We ran LDA on Ruddlesden-Popper-type Ba$_{3}$Ti$_{2}$O$_{7}$ ((001) film at 0% biaxial strain, space group Fmm2, the ideal Ruddlesden-Popper cell's axes a ≤ b, single domain at 0 K and fixed strain) (remark: the same calculation in r2SCAN+rVV10 missed its lab check; functionals disagree on how polar it is; the cell is polar, so this may be a frozen ferroelectric's response) and found that its average static permittivity ⟨ε$_{s}$⟩ is 179, its static out-of-plane permittivity is 27.4, its a-axis static dielectric constant is 255, its b-axis static dielectric constant is 255 and its static dielectric constant along c is 27.4. We ran ωB97M-V//PBE0-D3(BJ) on the gas-phase reaction Ga(NiPr2)3 → Ga(NHiPr)(NiPr2)2 + propene (remark: not checked against measurements) and found that its one-step enthalpy of the transition state relative to the reactants at 298 K is 267.8 kJ mol⁻¹, its Gibbs free energy of activation at 298 K and 1 bar (one step) is 268 kJ mol⁻¹, its Gibbs free energy of activation at 500 K and 1 bar (one step) is 268 kJ mol⁻¹ and its Gibbs free energy of activation at 700 K and 1 bar (one step) is 269 kJ mol⁻¹. When CH3C(CH2)NH2 adsorbed on Al/Ni-terminated NiAl(110) is calculated with detailed balance with unit sticking on optB88-vdW//rev-vdW-DF2 (remark: the same calculation in rev-vdW-DF2 missed its lab check on binding energies), the log10 of the rate constant for desorption in s⁻¹ at 200 °C is 7.3, the log10 of the rate constant for desorption in s⁻¹ at 300 °C is 8.9 and the log10 of the rate constant for desorption in s⁻¹ at 400 °C is 10.0. When the C$_{O}$-H$_{i}$ associate in monoclinic HfO$_{2}$ (#14) (on the O site with 3 Hf neighbours at a mean 2.08 Å, net spin 0 μB at charge +1 and 1 μB at charge 0) is calculated with HISS (remark: it has rearranged away from the named sites; one charge is never the lowest (negative U); this method missed its lab check), the (+1/0) level relative to the valence band maximum is 3.69 eV and the (+1/0) level's depth below the conduction band minimum is 2.88 eV. We ran HSE06 (partly with r2SCAN force constants) + T-matrix on the Sb$_{Si}$ defect in zinc-blende Ge$_{0.5}$Si$_{0.5}$ (ordered model, charge +1) (remark: not checked against measurements; the real, disordered material conducts heat much less well) and found that its resonant frequency of phonon–defect scattering is 2.3 THz. We ran r2SCAN+rVV10//rev-vdW-DF2 on scission of surface-bound Sc(C$_{2}$H$_{5}$)I$_{2}$ into surface-bound ScI$_{2}$ and C$_{2}$H$_{5}$ on the Al/Sc termination of Al$_{3}$Sc(111) (remark: this method puts whole depositions too far uphill) and found that its ΔE$_{rxn}$ (species adsorbed separately) is 0.13 eV. We ran r2SCAN with semicore states on an O atom (bonded to 2 In and 2 Zn at 2.00 to 2.26 Å) in amorphous oxide with a metal composition of In:Ga:Zn = 3:1:2 (defect-free, quenched sample 4) (remark: such values missed their lab check; a learned potential made the glass) and found that its ¹⁷O quadrupole coupling C_Q (eQV_zz/h) is 2.48 MHz. We ran B2GP-PLYP-D3(BJ)//ωB97X-D3(BJ) on the reaction CF$_{3}$SF$_{5}$(g) + e⁻ → SF$_{5}$CF$_{2}$(g) + F⁻(g) (parent molecule: trifluoromethylsulfur pentafluoride) (remark: not checked against measurements) and found that its thermodynamic threshold energy at 0 K is 1.76 eV. When the etch step (*O)2SiF2 + CF4(g) → (*O)SiF3 + *OCF3 (CF4 breaking the Si-O back bond; once the site has reacted with 1 HF) on α-cristobalite SiO2(101) with 4.9 F per nm² (1.63 nm² cell) is calculated with transition-state theory on RPBE//r2SCAN+rVV10 (remark: r2SCAN+rVV10 missed its lab check on barriers), the decadic logarithm of the barrier-crossing frequency per vacant site in s⁻¹ from the gas at 1 Torr and 25 °C is -64.3, the decadic logarithm of the barrier-crossing frequency per vacant site in s⁻¹ from the gas at 1 Torr and 250 °C is -36.0 and the decadic logarithm of the barrier-crossing frequency per vacant site in s⁻¹ from the gas at 1 Torr and 600 °C is -20.8. We ran r2SCAN + Boltzmann transport with a constant relaxation time on LaRe$_{2}$Si$_{2}$ (#74) (r2SCAN structure, axes a < b < c) (remark: this method missed its lab check on Hall coefficients for a constant mean free path; a component's sign depends on the scattering that is assumed; so anisotropic that a polycrystal's value can lie far from the mean) and found that its ordinary low-field Hall coefficient R$_{H}$ for B ∥ a at 295 K (negative for electrons) is -3.35 ×10⁻¹⁰ m³/C, its ordinary R$_{H}$ at 295 K (H ∥ b, low-field limit, negative if electron-like) is -3.92 ×10⁻¹⁰ m³/C, its weak-field ordinary Hall constant at 295 K for a c-axis field (positive if hole-like) is 1.93 ×10⁻¹⁰ m³/C and its orientationally averaged weak-field ordinary Hall coefficient at 295 K is -1.78 ×10⁻¹⁰ m³/C. We ran RPBE//r2SCAN+rVV10 on the reaction I(g) → I(surface) on initially bare Cu(111), after adsorbing 4.6 I per nm² (0.66 nm² cell) (remark: r2SCAN+rVV10 missed its lab check) and found that its ΔE$_{r}$ averaged over coverage from 0 to this value is -2.14 eV. When the P$_{Al}$ defect in α-Al$_{2}$O$_{3}$ (#167) (charge -1, spin 1/2, about C3 symmetry, nucleus: Al with 6 O at 1.84 to 1.98 Å, 3.19 Å from the atom with the most spin, mean of 3 alike) is calculated with r2SCAN on HSE06 geometries (remark: the isotropic part lacks core polarization), the isotropic hyperfine parameter a for ²⁷Al is 1.08 MHz and the axial hyperfine coupling constant b of ²⁷Al with A∥ = a + 2b is 0.66 MHz.